Q: What does transition-state theory on HSE06-D3(BJ)//r²SCAN+rVV10 with a ωB97M-V cluster correction give for the reaction CH3* + H* → CH4(g) (recombinative desorption) at two neighbouring atoms of a step's edge (Ge-CH3 and Ge-H) on otherwise H-covered Si(001)-(2×1) with SB steps (nonrebonded) (4.73 nm² cell) (remark: r2SCAN+rVV10 missed its lab check on barriers; a spin crossing wasn't calculated; a state with two lone dangling bonds may have a lower, spin-polarized form)?
A: The log10 of the rate constant in s⁻¹ at 400 °C is -7.6, the log10 of the rate constant in s⁻¹ at 600 °C is -2.9, the log10 of the rate constant in s⁻¹ at 800 °C is 0.1 and the log10 of the rate constant in s⁻¹ at 1000 °C is 2.1.

Q: What does transition-state theory on ωB97M-V//r²SCAN+rVV10 with a CCSD(T) cluster correction give for the etch step (*Si)3SiH + HF(g) + H2O(g) → (*Si)3SiF + H2(g) + H2O(g) (HF replacing H, with H2O as the proton's relay) on (111) surface of silicon with one H atop every top-layer Si atom (1.15 nm² cell) (remark: r2SCAN+rVV10 missed its lab check on barriers)?
A: The common logarithm of the elementary-step rate constant in s⁻¹ at 25 °C, referenced to the adsorbed state is -13.8, the common logarithm of the elementary-step rate constant in s⁻¹ at 250 °C, referenced to the adsorbed state is -3.5 and the common logarithm of the elementary-step rate constant in s⁻¹ at 600 °C, referenced to the adsorbed state is 2.0.

Q: What does transition-state theory on r²SCAN+rVV10 give for the etch step (*O)2(*S)SiF + HF(g) + H2O(g) → (*O)2SiF2 + *SH + H2O(g) (HF breaking the Si-S back bond, with H2O as the proton's relay; S in place of one of the site's O neighbours) on (101)-oriented α-cristobalite SiO2 with 4.9 single surface silanol groups per square nanometer (1.63 nm² cell) (remark: this method missed its lab check on barriers; the products lie above the transition state)?
A: The decadic logarithm of the barrier-crossing rate constant in s⁻¹ from the adsorbed state at 25 °C is -1.6, the decadic logarithm of the barrier-crossing rate constant in s⁻¹ from the adsorbed state at 250 °C is 4.2 and the decadic logarithm of the barrier-crossing rate constant in s⁻¹ from the adsorbed state at 600 °C is 7.3.